Formula & System & Functional & Remark & Result \\
\hline
α-quartz SiO2(0001) with 9.7 geminal silanols per nm², after adding 2.8 HF per nm² & one impact of a neutral 25 eV Ar atom, incident along the normal, on a line that passes 1.49 Å from H 2.4 Å above the top and 1.65 Å from O 1.6 Å above the top, slab at 0 K, depths below the host's highest atom, negative above it & r2SCAN molecular dynamics & the total energy wasn't well conserved; one trajectory, not a mean & E$_{kin}$ of the slab at 345.2 fs 7.07 eV; E$_{kin}$ of the slab at 385.7 fs 5.10 eV \\
dimerized Si(100) (2×1) with a single Cl chemisorbed on every dimer atom & one impact of a neutral 50 eV Kr atom, normal incidence, impact parameter 1.91 Å to Si (1.2 Å below the top) and 0.14 Å to another Si (2.5 Å below the top), slab at 0 K, depths below the host's highest atom, negative above it & r2SCAN molecular dynamics & one trajectory, not a mean & E$_{kin}$ of the slab at 796.2 fs 3.95 eV \\
rearranged form of amorphous Si3N4 with F and NH & one impact of a neutral 25 eV Cl atom, incident along the normal, on a line that passes 1.77 Å from H 0.7 Å above the top and 1.30 Å from N at the top, slab at 0 K, depths below the host's highest atom, negative above it & r2SCAN molecular dynamics & one trajectory, not a mean; a learned potential made the glass & E$_{kin}$ of the slab at 0.8 fs 0.00 eV; E$_{kin}$ of the slab at 6.1 fs 0.01 eV; E$_{kin}$ of the slab at 11.5 fs 0.04 eV; E$_{kin}$ of the slab at 16.9 fs 0.32 eV; E$_{kin}$ of the slab at 23.4 fs 2.50 eV; E$_{kin}$ of the slab at 31.1 fs 7.86 eV \\
pristine TiN(100) & one impact of a neutral 35 eV Ar atom, 0° incidence (along the surface normal), flight line 1.08 Å from N at the top and 1.12 Å from Ti 0.2 Å beneath the top, slab temperature 0 K, depth = distance below the highest host atom, negative if above & r2SCAN molecular dynamics & one trajectory, not a mean & E$_{kin}$ of the slab at 1 fs 0.00 eV; E$_{kin}$ of the slab at 6 fs 0.00 eV; E$_{kin}$ of the slab at 11 fs 0.00 eV; E$_{kin}$ of the slab at 16 fs 0.03 eV; E$_{kin}$ of the slab at 21.4 fs 0.80 eV; E$_{kin}$ of the slab at 26.6 fs 5.31 eV \\